Formula, Space group, System, Method, Result
Bi6Ba5O18, P1, -, r2SCAN, ρ 8.04 g/cm^3; decomposition energy ΔEd (compound minus competing phases) 19 meV atom⁻¹; E_coh 4.41 eV/atom; density of states at the Fermi level 0.06 per eV per atom
Cr2Mg3Si3O12, Ia-3d, -, r2SCAN+U, bulk elastic modulus 164 GPa
V4Nb2O9, P-3c1, "gap: HSE06, wavelength: 589, thickness: 30", r2SCAN+U with independent particles and HSE06's gap, polarization anisotropy of the absorption onset 0.07 eV; optical absorption coefficient α at 589 nm 27.80 per μm; theoretical maximum solar cell efficiency for a film 30 nm thick 19.3 %; ε∞ (IPA) 7.83
Fe4Ti3SiTe2, P3m1, -, DD-r2SCANH with spin-orbit coupling, computed bandgap energy 1.24 eV